Computed values

compound, symmetry, system, functional, remark, result, experiment
2H-vanadium disulfide, P63/mmc, "free-standing 2D crystal, 1 monolayer", PBE+D3(BJ), -, cleavage energy E_cl 0.55 J m⁻², -
PdSn, -, "(010) film, about 8 Å thick, with Ag for the outermost Pd", DFT-LDA, -, workfunction 4.57 eV, -
rock-salt RbBr, Fm-3m, -, GGA-PBEsol, -, lattice constant a 6.848 Å; mass density 3.421 g cm⁻³; mean nearest-neighbor separation 3.424 Å; shortest interatomic distance 3.424 Å, "a = 6.85 Å (rock-salt, 298 K), density 3.35 g/cm³ (single crystal, 300 K)"
willemite-II silicon nitride, -, "O-for-N substitution, 12.5% O substitution", GGA-PBE, -, lattice constant a 6.529 Å; mean distance between the dopant and its 3 nearest neighbours 1.828 Å; relative change in volume per atom 1.886 %, -
SnPtS2Se2, P3m1, "P substituting for Se (site 1 of 4), 1 in 12", r²SCAN+D3(BJ), -, lattice constant a 3.686 Å; unit cell dimension c 22.77 Å; mean distance between the dopant and its 3 nearest neighbours 2.320 Å; relative change in volume per atom -1.004 %, -
CuInTe2, P-4m2, "sheet, 3 layers", PBE+D3(BJ), -, valence band maximum below the vacuum level 4.32 eV, -
hafnium tantalum telluride (HfTaTe4), P-3m1, "Ti-for-Hf substitution, substitution level 1/4", MACE-MPA-0 (machine-learned potential), doubtful: it includes the strain energy of another functional's geometry, substitution energy E_sub 0.20 eV, -
In2Ga3PAs4, Cm, "neutral antisite As on the In sublattice (next to 1 As and 3 P), 30-atom supercell, referenced to the pure elements", GGA-PBE, doubtful: it includes the strain energy of another functional's geometry, ΔE_f 1.72 eV, -